First-principles data

Within RPBE, MgNi8Zn10Ga2Ge3 (space group No. 8) (remark: +0.18 eV on another face) is found to have an adsorption energy of O by RPBE of -0.45 eV.

the titanium tantalum sulfide TiTaS4 (space group No. 15) was studied in rev-vdW-DF2, where its density equals 4.95 g/cm³, its energy above competing phases equals 29 meV/atom and its states at Fermi level equals 0.33 per eV per atom.

Cd2As2Te (space group P2221) was studied in DFT (r2SCAN), where its volume equals 30.6 Å³ per atom.

Within DFT (r2SCAN), NaTa2Si4N8 (space group Pnnm) is found to have a bulk modulus of 139 GPa.

Within DFT (r2SCAN), the W-Co-Ni-Al compound WCo5NiAl (space group No. 123) is found to have a formation energy of -0.05 eV per atom.

Hf3Zr3Os4Tl3 (space group I4mm) was studied in DFT (r2SCAN) (remark: the magnetic order is undecided), where its magnetic moment equals 0.00 μB per atom.

Within DFT (r2SCAN), the Co-Pd-Pt compound CoPdPt (space group No. 156) is found to have a volume of 14.0 Å³ per atom.

RhSbS (space group No. 198) was studied in r²SCAN+rVV10, where its density equals 7.71 g/cm³, its energy above competing phases equals -135 meV/atom and its cohesive energy equals 4.59 eV/atom. When RhSbS (P213) is measured, the density is 7.79 g/cm³ (pyrite type, 298 K, ordered, X-ray density).

Within r²SCAN+rVV10, tin (Sn) (space group No. 139) is found to have a magnetic moment of 0.00 μB per atom.

copper aluminum ditelluride (CuAlTe2) (space group No. 115) was studied in DFT (r2SCAN), where its calculated band gap equals 1.13 eV. In experiments on CuAlTe2 (I-42d), the band gap is 2.06 eV.

A dilute solid solution of copper in Ti2V3B2N3 (space group No. 65) was studied in DFT (r2SCAN), where its heat of solution of Cu equals 2.22 eV, its heat of solution of Cu at saturation equals 2.22 eV, its change of volume by one atom of Cu equals 1.0 Å³ and its excess of the heat at saturation over that from the element equals 0.00 eV.

Within DFT (r2SCAN), LiAl7Ta16O48 (space group Fmmm) is found to have a density of 8.25 g/cm³, an energy above competing phases of 43 meV/atom and a cohesive energy of 7.10 eV/atom.

Within DFT (r2SCAN), Ca4Al2Si2O11 (space group C2) is found to have a bulk modulus of 153 GPa.

Within DFT (r2SCAN), the (210) face of gallium aluminum nitride GaAlN2 (space group No. 33) is found to have a surface energy of 2.20 J/m².

Within r²SCAN+D3, Ti2PTeS (space group No. 160) is found to have a bulk modulus of 55 GPa.

Within DFT (r2SCAN), the yttrium gallium oxide Y3GaO6 (space group No. 36) is found to have a density of 5.42 g/cm³, an energy above competing phases of 1 meV/atom and a cohesive energy of 6.67 eV/atom.

Within r²SCAN+rVV10, In2GaTe3 (space group P-3m1) is found to have a bulk modulus of 24 GPa.

Within DFT (r2SCAN), the (13-1) face of lutetium palladium zirconium nitride Lu5Pd4Zr10N20 (space group No. 12) is found to have a surface energy of 1.55 J/m².

The (112) face of Ge2TeS3 (space group No. 82) was studied in DFT (r2SCAN), where its surface energy equals 0.40 J/m².

Within DFT (r2SCAN), the sodium copper tantalum oxide NaCu2Ta4O12 (space group No. 59) is found to have a bulk modulus of 195 GPa.

Within DFT (r2SCAN), Sr8MgAl3Nb4O24 (space group No. 83) is found to have a magnetic moment of 0.00 μB per atom.

the La-Ni-Ru compound LaNi2Ru3 (space group No. 191) was studied in r²SCAN, from the Fermi surface, where its mean plasma frequency equals 4.89 eV.

RbCdAs (space group P213) was studied in DFT (r2SCAN), where its volume equals 32.2 Å³ per atom.

Within hybrid DFT (HSE06), LaTa3W3MoS14 (space group No. 176) is found to have a calculated least direct gap of 1.70 eV and a calculated band gap with spin-orbit coupling of 1.50 eV.

Ba3AlTe4Br (space group No. 140) was studied in r²SCAN+rVV10, where its bulk modulus equals 33 GPa.

Within r²SCAN+rVV10, CaAl2Te4 (space group R-3m) is found to have a calculated band gap of 0.74 eV.

The (010) face of AsPSe3 (space group No. 14) was studied in r²SCAN+D4, where its surface energy equals 0.15 J/m².

magnesium telluride (MgTe) (space group No. 223) was studied in DFT (r2SCAN), where its formation energy equals -0.95 eV per atom. In the lab, MgTe (wurtzite, P63mc) shows a formation enthalpy of -209.2 kJ/mol (298 K).

Within hybrid DFT (HSE06), the yttrium tantalum oxide Y3Ta7O22 (space group No. 163) is found to have a calculated band gap of 5.47 eV.

Mn2Cr(BO3)3 (space group No. 15) was studied in hybrid DFT (HSE06), where its volume equals 8.9 Å³ per atom.

TiMoSe (space group P4/nmm) was studied in rev-vdW-DF2, where its density equals 7.06 g/cm³, its energy above competing phases equals 74 meV/atom and its states at Fermi level equals 0.44 per eV per atom.

The (103) surface of CsCu2S2 (space group I4/mmm) was studied in the study of adsorption in HSE06+D4 (starting from r²SCAN's structures), where its adsorption energy of H by HSE06+D4 equals -0.52 eV, its adsorption energy of CH3 by HSE06+D4 equals 0.29 eV and its adsorption energy of H less that of CH3 by HSE06+D4 equals -0.81 eV.